DFT results

With r2SCAN+rVV10, we obtain for the band of the C-C stretch of CH2 bonded to C and Si (mixed with the C-C stretch of CH3 bonded to C; rock of CH3 bonded to C; one mode per cell) at the reacting site after the step O-H* + Si(nPr)(OMe)3 → O-Si(nPr)(OMe)2* + MeOH on SiO2 (amorphous, surface OH: 4.1 nm⁻²) (lateral cell size 1.5 nm²) (remark: not checked against measurements; one small patch, and a learned potential made the glass; the product may have lower forms) a surface-normal component of the infrared intensity per cell of 4.4 km/mol.

Calculations on the band of the O-C stretch of CH3 bonded to O (2 modes per cell) at the reacting site after the step N-H* + SiPh(OMe)3 → N-SiPh(OMe)2* + MeOH on β-Si3N4(0001) with 6.0 NH2 and 6.0 NH per nm² (1.5 nm² cell) with rev-vdW-DF2 (remark: not checked against measurements; the product may have lower forms) yield a surface-normal component of the infrared intensity per cell of 63 km/mol.

With PBEsol, we obtain for the band of the Hf-Cl stretch of Cl bonded to Hf (the higher in wavenumber of 2 such; one mode per cell) at the reacting site before the step O-H* + O-HfCl3* → (O)2HfCl2* + HCl (earlier: HfCl4 binds at O-H and loses Cl as HCl) on amorphous InGaZnO4 with 6.9 OH per nm² (1.2 nm² cell) (remark: not checked against measurements; one small patch, and a learned potential made the glass; rough, from few k-points) an in-plane infrared intensity Ix + Iy per cell of 32 km/mol.

Calculations on the band of the Si-H stretch of SiH bonded to three Si (2 modes per cell) beside the reacting site before the step PH3(g) → PH2* + H* (at two bonded surface atoms (bare Si and bare Si)) on otherwise hydrogen-covered silicon (110) face (lateral cell size 1.3 nm²) with PBEsol (remark: not checked against measurements; rough, from few k-points) yield an in-plane infrared intensity Ix + Iy per cell of 160 km/mol.